According to hybrid DFT (HSE06), Nb_In in cubic InP (F-43m) (ground-state configuration in each charge state) has a charge-state +1 relaxation volume, Fermi level pinned to the valence band edge of -2.7 Å3, a relaxation volume for q = +1, EF at the CBM of 11.5 Å3, a biaxial strain coefficient of the defect formation energy ((001) plane, tensile positive), lowest value over all orientations, charge state +1, Fermi energy at the valence-band edge of 4 meV/%, a (dE_f/dε_∥)_max over orientations, (001) biaxial strain, tension positive, q = +1, EF = E_VBM of 24 meV/%, a strain derivative of the defect formation energy for uniaxial stress along [110] (tensile strain positive), charge state +1, EF at the VBM, minimum over defect orientations of 2 meV/% and a strain coefficient of the formation energy (tension positive) for uniaxial loading along [110] with free lateral relaxation, most positive over orientations, charge +1, Fermi level at EV of 12 meV/%.
At the DFT (r2SCAN) level, an O atom (bonded to 2 In and 1 Ga; to 1 In and 1 Ga without the defect; 3.63 Å from the defect) at an O vacancy (charge 0; the missing O was bonded to 4 In; nearest metals In at 1.8 Å, In at 1.9 Å, In at 2.3 Å, In at 2.8 Å and Zn at 3.8 Å) in amorphous In-Ga-Zn oxide (In:Ga:Zn = 3:1:1) (remark: not checked against measurements; a learned potential made the glass; the structure isn't a minimum in HSE06; includes a lasting rearrangement of the glass; with the core hole its sign may differ) shows an O 1s XPS binding energy shift (initial-state approximation) referenced to the mean of all O sites in the defect-free film of -0.17 eV and an O 1s binding energy shift without final-state effects, relative to the same atom in the absence of the defect of 0.60 eV.
At the rev-vdW-DF2 level, substitutional H at a lattice site 2.2 Å below the stepped Ir(211) surface (including vacancy formation, with H sitting at the side of the vacancy) (remark: this method missed its lab check on pure metals; metastable, as the impurity lies lower away from the site) shows an E_f(H_Ir) with μ_H = ½ E(H2, g) and μ_Ir from bulk Ir of 1.30 eV and a ΔE_seg (this site minus the equivalent site at 4.6 Å depth) of -0.75 eV.
According to r²SCAN on r²SCAN+rVV10 geometries, the reaction Si-N + HBr → Si-Br + H-N of one molecule with one Si-N bond in amorphous SiBCN network in which 8% of the atoms are hydrogen (simulation cell Si28B24N54C8H10) (at the bond giving the lowest saddle point located) (remark: barely checked against measurements; the glass is a bond-switching model; this glass's gap and easiest reactions may be those of defects; probably about 0.2 eV too low, to judge by coupled cluster on molecules; the molecule may have easier ways to react; the attacked bond doesn't fully break) has a barrier to reaction from the molecule's energetically most favourable state beside the bond of 0.17 eV.
At the transition-state theory on HSE06-D3(BJ)//r²SCAN+rVV10 with a CCSD(T) cluster correction level, the etch step (*N)2(*NH)Si(OH) + H2O(g) + H2O(g) → (*N)(*NH)Si(OH)2 + *NH + H2O(g) (H2O breaking the Si-N back bond (to *N), with a second H2O as the proton's relay) on β-Si3N4(0001) with 6.0 OH and 6.0 NH per nm² (1.50 nm² cell) (remark: r2SCAN+rVV10 missed its lab check on barriers; the surface is metastable, as it has a lower form) shows a base-10 logarithm of the first-order rate constant in s⁻¹ for reaction of the adsorbed reactant at 25 °C of -26.2, a base-10 logarithm of the first-order rate constant in s⁻¹ for reaction of the adsorbed reactant at 250 °C of -10.1 and a base-10 logarithm of the first-order rate constant in s⁻¹ for reaction of the adsorbed reactant at 600 °C of -1.6.
At the DFT (r2SCAN) level, beryllium-doped AlAs (F-43m) with a dopant concentration of 6.8×10²⁰ atoms/cm³ (3.12% of the aluminum replaced) (periodic dopants in the neutral charge state, lattice vectors of the r2SCAN-relaxed undoped host, spin-orbit effects omitted) (remark: not checked against measurements) shows a zone-folding-corrected Fermi velocity ratio vF(doped)/vF(undoped band) of 1, a spectral weight of the band crossing EF after unfolding of 97 %, a contribution of beryllium orbitals to the band on the Fermi surface (FS) of 1.1 % and a projection of the pristine host band onto the atom the dopant replaces, at the Fermi surface of 0.5 %.
According to G0W0@ωB97X-D3(BJ)//ωB97X-D3(BJ), gaseous SiFCl2 (name: dichlorofluorosilyl radical) (remark: not checked against measurements) has a binding energy of occupied level 13, counted from the highest, with levels of like energy grouped of 25.8 eV, a binding energy of occupied level 14, counted from the highest, with levels of like energy grouped of 26.5 eV and a binding energy of occupied level 15, counted from the highest, with levels of like energy grouped of 37.8 eV.
According to DD-PBE0 on HSE06 geometries, a nearest-neighbor Ti_Si–O_i pair in 4H-SiC (P63mc) (4H polytype, charge -1, spin 1/2, on the quasi-cubic site of Si, about Cs symmetry, nucleus: Si with 4 C at 1.87 to 1.89 Å, 5.21 Å from the atom with the most spin) (remark: this charge is never the stable one; sensitive to the k-mesh; rough, as it's sensitive to the k-mesh; the isotropic part lacks core polarization) has an isotropic hyperfine constant a(²⁹Si) of -13.5 MHz and an anisotropic ²⁹Si hyperfine constant b (A∥ = a + 2b) of -0.68 MHz.
According to r²SCAN+rVV10, the band of the Ru-F stretch of F bonded to Mo and Ru (mixed with the antisymmetric Mo-F stretch of F bonded to Mo and Ru; 3 modes per cell) at the reacting site after the step MoF6 → MoF5* + F* on bare Ru(0001) (1.0 nm² cell) (remark: such values missed their lab check in r2SCAN+rVV10; the product may have lower forms) has a ν̃_harm of the band's lowest-wavenumber component of 336 cm⁻¹ and a highest harmonic frequency in the band of 367 cm⁻¹.
At the rev-vdW-DF2//r²SCAN+rVV10 level, the etch step *Zr + *OH + HBr(g) → *Zr-Br + H2O(g) (HBr turning OH into H2O; once the site has reacted with 1 HBr) on clean (-111) facet of m-ZrO2 (surface unit cell of 1.33 nm²) (remark: not checked against measurements; a higher saddle may lie on the way) shows an overall activation energy with desorption included, taken as the largest climb from any state to a later one of 0.42 eV.
According to ωB97M-V/SMD//B3LYP-D4, aqueous-phase Si–N bond cleavage by H2O in the silicon nitride model cluster Si(NH2)3-NH2 (no extra explicit waters, [etchant] = 1 mol/L, by an associative mechanism) (remark: this method missed its lab check; ωB97M-V's Si-N barriers are far below those from measured etch rates) has an overall free-energy barrier ΔG‡ (25 °C, largest climb from the reactants or any earlier minimum) of 97.3 kJ mol⁻¹ and a decadic logarithm of the Eyring–Polanyi rate per bond in s⁻¹ at 25 °C in neat water of -4.2.
According to r²SCAN+rVV10, a rearranged form of bare C54-TiSi2(001), after adsorbing 0.6 I per nm² (1.57 nm² cell) has a broken backbonds per supercell of 0.
According to RPBE//r²SCAN+rVV10, the etch step (*O)2Si(OH)2 + HF(g) → (*O)SiF(OH)2 + *OH (HF breaking the Si-O back bond) on amorphous SiO2 with an OH coverage of 4.1 nm⁻² (1.45 nm² cell, Si site starting with 1.60, 1.63, 1.64 and 1.64 Å bonds to O) (remark: not checked against measurements; one patch of a glass that a learned potential made; one site of one small amorphous model; the surface is metastable, as it has a lower form) has an energy of adsorption before the reaction step (negative if bound) of -0.47 eV, an energy change from the separated reactants to the product of -0.18 eV and a lowest reaction energy found among the sites, separated reactants to product of -0.79 eV.
According to r²SCAN ΔSCF on r²SCAN+rVV10 geometries, a surface Y atom (bonded to 5 O, and to O of the adsorbate; 1.5 Å below the adsorbate-free surface's top heavy atom) beside reacted acetylacetone (enol) (split into C5H7O2 (on Y) and H (on O)) on hydroxyl-terminated bixbyite Y2O3(111) with 3.1 bridging OH groups per square nanometer (surface coverage 0.52 nm⁻²) (remark: its lab check passed, but had no case like this; other products may be lower; less sure for a transition metal in a compound) has a ΔBE(Y 3d5/2) vs. the substrate peak of 0.41 eV, an Y 3d5/2 CLS in the initial-state approximation, relative to the substrate peak of 0.44 eV and an Y 3d5/2 XPS shift due to final-state effects, measured from the substrate's own peak of -0.03 eV.
At the PBEsol (partly with r²SCAN force constants) + T-matrix level, Fe on B's site in BN (F-43m) (charge -2, 3 unpaired electrons) (remark: not checked against measurements; the defect's scattering is probably a little low; a charged defect's resonance can depend on the cell's size; leaves out scattering by the defect's spin or reorientation; from a small supercell, whose images affect the defect strongly) shows a lowest resonant phonon-scattering frequency, sharp or broad, from the scattering phase shifts of 6.4 THz.
At the DFT (r2SCAN) level, an O atom (bonded to 4 In; 3.00 Å from the defect) at an O vacancy with one H 2.6 Å away (charge -1; as H on metal; the missing O was bonded to 4 In; the metals nearest to the vacant site are In at 1.8 Å, In at 2.1 Å, In at 2.3 Å, In at 3.0 Å and In at 3.9 Å) in amorphous-phase In2O3 (remark: not checked against measurements; a learned potential made the glass; it may ionize in a larger cell; metals trap two of the electrons, and in HSE06 such forms are almost never as stable as charge +1; without the cell's charged background, about 0.2 eV higher per unit of positive charge; with the core hole its sign may differ) shows an O 1s XPS binding energy shift (initial-state approximation) referenced to the mean of all O sites in the defect-free film of -0.21 eV and an O 1s binding energy shift without final-state effects, relative to the same atom in the absence of the defect of 0.13 eV.
According to ωB97M-V/SMD//B3LYP-D4, the third intermediate in the aqueous cleavage of the Si-N bond of Si(NH2)F2-N(SiH3)2 (a cluster model of silicon nitride) by OH⁻ with N(CH3)4⁺ (3 further explicit waters, etchant at 1 mol/L, its parts already together, associative path; at this point: adduct) has a Si-N WBO (bond to leaving group) of 0.38, a q_IAO(central Si) of 1.86 e and an IAO partial charge of the leaving nitrogen atom of -1.13 e.
At the rev-vdW-DF2 level, a single Bi adatom on bare α-Al2O3(0001) (remark: the same calculation in r2SCAN+rVV10 missed its lab check on barriers) shows a surface migration energy by the hopping mechanism, easiest direction of 0.380 eV.
According to r²SCAN on HSE06 geometries, a nearest-neighbor Sc_Hf–Sr_Hf pair in HfZrO4 (Pc) (polar orthorhombic phase, Hf and Zr in alternate (001) planes, charge 0, spin 1/2, about C1 symmetry, nucleus: Zr with 7 O at 2.01 to 2.29 Å, 4.04 Å from the atom with the most spin) (remark: a lower, rearranged state exists; the isotropic part is numerically unsure by about 3 MHz; the isotropic part lacks core polarization; in a test radical the isotropic part was over 25% off the all-electron value) has an isotropic component of the ⁹¹Zr hyperfine tensor of -17.5 MHz.
According to HISS, V_Ga near the interface of SiO2 on polar Al0.25Ga0.75N surfaces (5.8 Å into the Al0.25Ga0.75N from interface 1, the metal face, (0001), of Al0.25Ga0.75N against SiO2, at a site bonded to 4 N, Fermi level at the VBM of Al0.25Ga0.75N, against α-Ga) (remark: one site in one model; the defect moves or rebonds away from this site; not converged with the cell's size; a hybrid's energy for a metal is a doubtful reference; not checked against measurements) has a ΔHf (q = +2) of 5.32 eV.
At the LAK ΔSCF on r²SCAN geometries level, an O atom (neighbours Ga at 1.84 Å (which has 4 O), Zn at 1.99 Å (3 O), In at 2.14 Å (5 O); 2.62 Å from the defect) at an O vacancy with one H 2.3 Å away (charge -1; as H on metal; the missing O was bonded to 2 In and 1 Zn; the metals nearest to the vacant site are In at 1.6 Å, In at 1.8 Å, Zn at 2.3 Å, Zn at 2.8 Å and Zn at 3.3 Å) in a-In–Ga–Zn–O with cation ratio In:Ga:Zn = 2:1:2 (remark: not checked against measurements; a learned potential made the glass; metals trap two of the electrons, and in HSE06 such forms are almost never as stable as charge +1; without the cell's charged background, about 0.2 eV higher per unit of positive charge) shows an O 1s core-level binding energy shift relative to the O average in the defect-free film of -0.14 eV.
According to r²SCAN with HSE06 band edges, Au on Al's site in InAl3P4 (P-43m) (an ordered alloy) (remark: such peaks were too low in GaN) has a PL peak position for radiative electron capture by the 0 charge state of 1.20 eV.
According to DD-r²SCAN, a nearest-neighbor Ge_Si–Pt_Si pair in diamond cubic Si (Fd-3m) (spin-polarized, total moment 0 μB at charge state 0 and 1 μB at charge state -1) (remark: the spin is unsure; the pair isn't bound at some charges; other motions may carry the capture; the carrier changes its orbital on the way; such barriers missed their lab check, and real ones can be far lower) has a nonradiative hole capture barrier in the Marcus approximation, charge state -1 before capture of 1.12 eV.
According to DFT (r2SCAN), an O atom (bonded to 3 Ga; 3.05 Å from the defect) at an O vacancy holding two H (charge +2; as one H on metal and a hydroxyl; the missing O was bonded to 2 Ga and 1 Zn; nearest metals Ga at 1.8 Å, Ga at 2.1 Å, Zn at 2.5 Å, Ga at 2.9 Å and Ga at 3.1 Å) in amorphous Ga-Zn oxide (Ga:Zn = 5:1) (remark: such values missed their lab check; a learned potential made the glass) has a NQCC C_Q for ¹⁷O of 6.19 MHz and a ηQ of 0.22.
At the DFT (r2SCAN) level, N on O's site with added H near the interface of amorphous Al2O3 on amorphous In3GaZn2O8 (2.4 Å into the amorphous In3GaZn2O8 from interface 1) (remark: one site in one model; a metastable level in HSE06; the glass itself may hold the carrier; includes a wider rearrangement of the stack; the same calculation in HSE06 missed its lab check) shows a thermodynamic transition level ε(+3/+2) relative to the valence band maximum of amorphous In3GaZn2O8 of 0.87 eV.
At the r²SCAN + Landauer transport level, the CsCl-type RuAl Σ3 (111)[1-10] symmetric tilt boundary with Zn replacing Ru (number of solute atoms per unit GB area = 6.49 nm⁻²) (remark: this method missed its lab check on pure metals' clean boundaries; may not be converged) shows a ΔRA relative to the clean boundary of 0.63 fΩ m², a RA product of 2.14 fΩ m², an average reflection probability R of 74.8 % and an area-normalized Landauer conductance of 0.3501 ×10¹⁵ S/m².
According to RPBE//rev-vdW-DF2, adsorbed CHCNH → adsorbed CHCN + adsorbed H on θ-CuAl2(101) with Al/Cu termination (remark: not checked against measurements) has a ΔrE for separately adsorbed species of -0.50 eV.
According to DFT (r2SCAN), an O atom (bonded to 2 In and 2 Zn; 3.73 Å from the defect) at an O vacancy holding one H (charge -1; as H on metal; the missing O was bonded to 4 In; nearest metals In at 2.0 Å, In at 2.2 Å, In at 2.3 Å, In at 2.4 Å and Zn at 3.3 Å) in amorphous In-Zn mixed oxide with a molar In-to-Zn ratio of 5:1 (remark: such values missed their lab check; a learned potential made the glass; it may ionize in a larger cell; metals trap two of the electrons, and in HSE06 such forms are almost never as stable as charge +1) has a NQCC C_Q for ¹⁷O of -1.55 MHz and a ηQ of 0.25.
At the LAK level, Y on Hf's site in a stack of monoclinic HfO2(010) between TiN(001) electrodes with 7.5 more O per nm² (distance to the outermost electrode plane 3.1 Å, interface 1, in HfO2 (monoclinic), coordination 7 O, sheet density 9.4×10¹³ cm⁻²) (remark: one site in one model) shows a Bader electrons gained by the electrode from the defect of -0.32 and a Bader partial charge of Y of 2.25 e.
At the RPBE on rescaled r²SCAN geometries level, S trapped at a vacancy of Mo in MoSi2 (I4/mmm) (S next to 5 Si, including the vacancy's formation, S taken from S2 gas, removed Mo referred to the pure element) (remark: not checked against measurements; vacancy energies converge slowly with the cell's size in this crystal) shows a solution energy E_sol excluding zero-point energy of 4.86 eV and a solution energy including r2SCAN zero-point energy of 4.89 eV.
According to PBEsol ΔSCF on r²SCAN+rVV10 geometries, an N atom (bonded to H, C and Si, and to Ta of the surface; one of 2 alike) of intact adsorbed SiH2(NHtBu)2 on clean (100) facet of the cubic polymorph of TaN (distorted structure) (surface coverage 0.65 nm⁻²) (remark: not checked against measurements; the thin slab distorts; the surface is metastable, as it has a lower form; the slab is probably too thin, so it may be 0.4 eV off; the hole is probably overscreened in this small cell) has a core-level N 1s binding-energy shift (relative to N bonded to H, C and Si in gaseous SiH2(NHtBu)2, after adding the adsorbate-free surface's work function) of -0.31 eV.
At the DFT (r2SCAN) level, an O atom (bonded to 1 In, 1 Ga and 1 Zn; 3.99 Å from the defect) at interstitial H (charge -1; as H on metal; nearest metals Zn at 1.6 Å, Zn at 1.9 Å, In at 2.0 Å, Zn at 2.2 Å and In at 3.4 Å) in a-In–Ga–Zn–O with cation ratio In:Ga:Zn = 5:1:6 (remark: not checked against measurements; a learned potential made the glass; usually not the lowest form at this charge; without the cell's charged background, about 0.2 eV higher per unit of positive charge; with the core hole its sign may differ) shows an O 1s XPS binding energy shift (initial-state approximation) referenced to the mean of all O sites in the defect-free film of -0.13 eV and an O 1s binding energy shift without final-state effects, relative to the same atom in the absence of the defect of 0.06 eV.